Simulation summary

[r2SCAN molecular dynamics] α-cristobalite SiO2(101) with 4.9 F per nm², recoil ejection of F from the surface, kick along the outward normal to the F atom, which has 1 F-Si bond to the surface and is outermost, 1.63 nm² cell at 0 K, one trajectory after a recoil of 8.315 eV: gain in potential energy (at 6.14 fs) = 2.03 eV, gain in potential energy (at 13.64 fs) = 4.25 eV, gain in potential energy (at 23.45 fs) = 5.83 eV, gain in potential energy (at 33.95 fs) = 6.49 eV, gain in potential energy (at 49.29 fs) = 7.01 eV, gain in potential energy (at 66.99 fs) = 7.46 eV
[r2SCAN molecular dynamics] clean W(110) surface, one impact of a neutral 50 eV Ar atom, incident along the normal, aimed at a point 0.1 Å from the highest W atom, on a line that passes 0.10 Å from W at the top and 1.48 Å from W 2.1 Å below the top, slab at 0 K, depths below the host's highest atom, negative above it (remark: one trajectory, not a mean): gain in potential energy (at 27.1 fs) = 8.79 eV, gain in potential energy (at 33.6 fs) = 3.77 eV, gain in potential energy (at 39.7 fs) = 7.56 eV, gain in potential energy (at 45.8 fs) = 11.70 eV, gain in potential energy (at 51.8 fs) = 13.09 eV, gain in potential energy (at 97.6 fs) = 16.65 eV
[r2SCAN molecular dynamics] graphite(0001) surface, one impact of a neutral 5 eV Ar atom, incident at 45° from the normal, on a line that passes 1.42 Å from C at the top and 0.43 Å from C at the top, slab at 0 K, depths below the host's highest atom, negative above it (remark: the total energy wasn't well conserved; one trajectory, not a mean): gain in potential energy (at 1.3 fs) = -0.03 eV, gain in potential energy (at 15.6 fs) = 0.13 eV, gain in potential energy (at 28.6 fs) = 0.81 eV, gain in potential energy (at 44.2 fs) = 1.74 eV, gain in potential energy (at 62.4 fs) = 1.80 eV, gain in potential energy (at 80.6 fs) = 1.52 eV
[r2SCAN molecular dynamics] clean Pt(111) surface, one impact of a neutral 14.3 eV Xe atom, incident at 45° from the normal, on a line that passes 1.09 Å from Pt at the top and 1.00 Å from Pt at the top, slab at 0 K, depths below the host's highest atom, negative above it (remark: one trajectory, not a mean): gain in potential energy (at 87.7 fs) = 6.16 eV, gain in potential energy (at 96.1 fs) = 3.91 eV, gain in potential energy (at 137.8 fs) = 3.80 eV, gain in potential energy (at 177.6 fs) = 4.15 eV, gain in potential energy (at 236.9 fs) = 3.85 eV, gain in potential energy (at 276.5 fs) = 3.37 eV
[r2SCAN molecular dynamics] dimerized Si(100) (2×1) with a single F chemisorbed on every dimer atom, one impact of a neutral 25 eV Ar atom, incident along the normal, aimed at a point 0.1 Å from the highest Si atom, on a line that passes 0.59 Å from F 1.5 Å above the top and 0.10 Å from Si at the top, slab at 0 K, depths below the host's highest atom, negative above it (remark: one trajectory, not a mean): gain in potential energy (at 1.2 fs) = -0.01 eV, gain in potential energy (at 7.1 fs) = 0.13 eV, gain in potential energy (at 13.1 fs) = 1.79 eV, gain in potential energy (at 19.7 fs) = 8.15 eV, gain in potential energy (at 21.3 fs) = 8.54 eV, gain in potential energy (at 30.3 fs) = 2.40 eV
[r2SCAN molecular dynamics] fluorinated monoclinic HfO2(-111), with 18.3 F per nm², one impact of a neutral 25 eV Ar atom, incident along the normal, aimed at a point 0.1 Å from the middle of the widest gap between the top atoms, on a line that passes 1.73 Å from F 1.0 Å above the top and 1.85 Å from F 0.3 Å above the top, slab at 0 K, depths below the host's highest atom, negative above it (remark: one trajectory, not a mean): gain in potential energy (at 1.2 fs) = -0.03 eV, gain in potential energy (at 7.1 fs) = -0.01 eV, gain in potential energy (at 13 fs) = 0.38 eV, gain in potential energy (at 19.1 fs) = 2.18 eV, gain in potential energy (at 25.6 fs) = 9.34 eV, gain in potential energy (at 30.4 fs) = 17.91 eV
[r2SCAN molecular dynamics] chlorine-terminated Si0.5Ge0.5 (100) in the 2×1 reconstruction with singly capped dimer atoms, recoil ejection of SiCl from the surface, kick along the outward normal to the group SiCl as a whole, which has 1 Si-Si and 2 Si-Ge bonds to the surface and whose Si lies 2.05 Å below the highest atom, 1.22 nm² cell at 0 K, one trajectory after a recoil of 7.958 eV: gain in potential energy (at 12.23 fs) = 1.12 eV, gain in potential energy (at 23.89 fs) = 2.84 eV, gain in potential energy (at 37.22 fs) = 4.24 eV, gain in potential energy (at 57.04 fs) = 5.10 eV, gain in potential energy (at 74.9 fs) = 5.15 eV, gain in potential energy (at 99.19 fs) = 5.53 eV
[r2SCAN molecular dynamics] clean Cu(111) surface, one impact of a neutral 25 eV H atom, incident along the normal, aimed at a point 0.1 Å from the highest Cu atom, on a line that passes 0.10 Å from Cu at the top and 1.36 Å from Cu 2.1 Å below the top, slab at 0 K, depths below the host's highest atom, negative above it (remark: the pseudopotentials make the closest collision's repulsion too high; one trajectory, not a mean; leaves out the loss to the electrons, which may be larger): gain in potential energy (at 5.3 fs) = -1.96 eV, gain in potential energy (at 6.2 fs) = -0.85 eV, gain in potential energy (at 46.5 fs) = 0.95 eV
[r2SCAN molecular dynamics] initially clean Ru(0001) with 4.0 H atoms added per nm², recoil ejection of H from the surface, kick along the outward normal to the H atom, which has 3 H-Ru bonds to the surface and is outermost, 0.76 nm² cell at 0 K, one trajectory after a recoil of 3.101 eV: gain in potential energy (at 2.28 fs) = 0.56 eV, gain in potential energy (at 4.98 fs) = 1.61 eV, gain in potential energy (at 8.82 fs) = 2.48 eV, gain in potential energy (at 13.66 fs) = 2.79 eV